Simulation summary

r²SCAN predicts that TiZr2GeO8 in Cm, #8 has an electron effective mass of 1.59 electron masses.
CHGNet 0.3.0 (machine-learned potential) gives MoGa2O6 in P42/mnm, #136 (remark: without LO-TO splitting) a highest zone-center phonon of 737 cm⁻¹.
PET-OMat-S+D3(BJ) (machine-learned potential) gives Nb3Al3N8 in Pm, #6 a volume of 13.5 Å³ per atom.
GFN1-xTB (tight binding) gives willemite-II trisilicon tetranitride (-2% strain applied along the [111] axis) an energy relative to the unstrained cell of 4.323 meV/atom and a uniaxial stress, positive in tension of -6.671 GPa.
GGA-PBE gives GaSc2Y3N6 in P3m1, #156 a volume of 12.8 Å³ per atom.
GGA-PBEsol gives Li2PdBr4 in P4/mmm (remark: without LO-TO splitting) a highest zone-center phonon of 281 cm⁻¹.
r²SCAN predicts that a free-standing 2D crystal of ZrTe2I2 has an ionization energy of 5.59 eV.
r²SCAN gives NbRuO4 in Cmmm a lattice constant a of 6.508 Å, a lattice constant b of 6.606 Å, a lattice constant c of 3.126 Å, a density of 6.375 g/cm³, a mean distance to the nearest neighbour of 2.000 Å and a shortest distance from O to its first shell of neighbours of 1.985 Å.